Computed values

Compound & System & Functional & Remark & Result \\
\hline
bare (0001) surface of α-Al$_2$O$_3$ & surface Al atom (bonded to 3 O, and to F of the adsorbate; 0.6 Å above the adsorbate-free surface's top heavy atom) beside intact adsorbed MoF6, coverage 0.73 per nm² & r2SCAN on r2SCAN+rVV10 geometries & partly dissociated, with a bond stretched by over 18%; at best metastable, as a reacted form is lower; a bond of the surface opens & Bader charge of Al (ground state) 2.49 e; Bader charge of Al (with the core hole, counting its charge) 2.98 e \\
amorphous indium gallium zinc oxide with an atomic ratio of In:Ga:Zn = 2:3:1 & O atom (bonded to 2 In and 1 Ga; 2.25 Å from the defect) at an O vacancy holding two H (charge +2; as one H on metal and a hydroxyl; the missing O was bonded to 2 In, 1 Ga and 1 Zn; nearest metals Ga at 1.8 Å, In at 2.2 Å, Zn at 2.5 Å, In at 2.5 Å and In at 3.6 Å) & r2SCAN & such values missed their lab check; a learned potential made the glass & quadrupole coupling C_Q of ¹⁷O 5.43 MHz; field-gradient asymmetry η 0.15 \\
aqueous half-reaction [Ti(OH)(H2O)5]³⁺ + H⁺ + e⁻ ⇌ [Ti(H2O)6]³⁺ & - & PBE0-D3(BJ)/SMD//B3LYP-D4 with 12 explicit outer waters & the method's mean absolute error on like measurements is 0.19 V & standard reduction potential vs SHE 0.35 V \\
W interstitial defect inside an unsupported 2H-WSe$_2$ monolayer with 2% in-plane biaxial tensile strain & - & rev-vdW-DF2 & the same atoms are lower as another defect; not checked against measurements & binding energy of the free neutral atom to the sheet (positive if bound) 4.36 eV \\